Calculated properties

| Formula | Symmetry | Case | Method | Remark | Result |
|---|---|---|---|---|---|
| monoclinic BrGe2ISi2 | #10 | - | DFT-r2SCAN | - | closest approach in energy of the top valence band to the next lower band around the VBM 0.00 eV; effective hole mass mh* along the direction of smallest mass 0.21 m₀; effective hole mass mh* along the direction of largest mass 2.83 m₀; absolute VBM offset between spin channels 0.00 eV; VB1–VB2 splitting at the VBM 0.07 eV; r2SCAN hole effective mass averaged in the layer plane 0.32 m₀ |
| tetragonal In22O32SnZn | #111 | (211)-oriented surface | r²SCAN+rVV10 | perhaps lowered by a distortion | surface formation energy 0.79 J/m² |
| TiV2CN2 | P63/mmc | - | DFT-r2SCAN | - | volume per atom 9.0 A^3/atom |
| trigonal Cd2MgP2 | #164 | - | r²SCAN+rVV10 | - | volume per atom 20.3 A^3/atom |